{"compound": "tetragonal YPd₁₄Sb", "space_group": "P4/mmm", "method": "r²SCAN", "L*": 81, "colour parameter a*": 0.00, "yellowness (b*)": 6, "chroma in the CIE L*a*b* colour space": 6}
{"compound": "tetragonal La₂NiRh₃Sb₄", "space_group": "P-4m2", "method": "r²SCAN", "L*": 71, "colour parameter a*": 0.00, "yellowness (b*)": 5, "chroma in the CIE L*a*b* colour space": 5}
{"compound": "tetragonal Fe₂Pt₃Au", "space_group": "P4/mmm", "method": "r²SCAN", "L*": 83, "colour parameter a*": 0.00, "yellowness (b*)": 2, "chroma in the CIE L*a*b* colour space": 2}
{"compound": "tetragonal MgPtIn₄", "space_group": "I4/mcm", "method": "r²SCAN", "L*": 85, "colour parameter a*": -1, "yellowness (b*)": -1, "chroma in the CIE L*a*b* colour space": 2}
{"compound": "TaRhIrCu", "space_group": "F-43m", "method": "r²SCAN", "L*": 76, "colour parameter a*": 5, "yellowness (b*)": -4, "chroma in the CIE L*a*b* colour space": 7}
{"compound": "orthorhombic Ti₂V₃B₆", "space_group": "Cmmm", "method": "r²SCAN", "L*": 76, "colour parameter a*": 1, "yellowness (b*)": 1, "chroma in the CIE L*a*b* colour space": 2}
{"compound": "orthorhombic Hf₃NiIr₂ZnGa₂", "space_group": "Amm2", "method": "r²SCAN", "L*": 76, "colour parameter a*": 2, "yellowness (b*)": 1, "chroma in the CIE L*a*b* colour space": 2}
{"compound": "orthorhombic NbZnAl", "space_group": "Amm2", "method": "r²SCAN", "L*": 79, "colour parameter a*": -2, "yellowness (b*)": 4, "chroma in the CIE L*a*b* colour space": 4}